crystal; symmetry; case; functional; remark; result
amorphous indium gallium oxide (In:Ga = 1:5) with self-trapped holes forming a peroxide defect of charge +2; -; residing within a few Å of an O atom with states at the top of the valence band, original first shell: 2 Ga at 1.81 and 1.98 Å, 1 In at 2.07 Å; r²SCAN; "a learned potential made the glass; not checked against measurements, and a related check on crystals missed; a single hole may be bound too weakly; one site in one model; the holes would rather be in the valence band"; "E_CBM - E(2+/1+) 2.09 eV; E(2+/1+) - E_VBM -0.02 eV"
monoclinic HfO2; P21/c; Be on Hf's site, charge -2, C1 symmetry; r²SCAN; -; "average distance between the defect Be atom and 3 neighboring O atoms 1.554 Å; total spin moment m_spin 0 Bohr magnetons"